DFT results

trigonal Li₁₄N₆O₃P₂ (space group P-3) by TPSS → electron band mass 0.63 m_0
triclinic C₄H₁₂Br₆O₄Ta₂ (space group P-1), at p = 1.5 GPa by rVV10 (remark: doubtful) → electron band mass 4.05 m_0
monoclinic Al₄As₆BIn (space group Cm) by rMS-RPBEl → electron band mass 0.15 m_0
SrTa2O6 (space group P-31m), -1.2% biaxial strain in the (10-10) plane by DFT-HSE06 (remark: doubtful) → electron band mass 1.40 m_0
Sr4ZnCdSi4O2S12 (space group P-4), +3% uniaxial strain along [100] by DFT-r2SCAN → electron band mass 0.39 m_0
HfTiO4 (space group Pm) by HSEsol → electron band mass 1.87 m_0
tetragonal MgPb₄SSe₄ (space group I4/m), (001)-plane biaxial strain: +1% by DFT-PBEsol → electron band mass 0.19 m_0
trigonal HfSSe₅Sn₂ (space group P3m1), +0.75% uniaxial strain parallel to [1-100] by r²SCAN+D3(BJ) (remark: doubtful) → electron band mass 0.41 m_0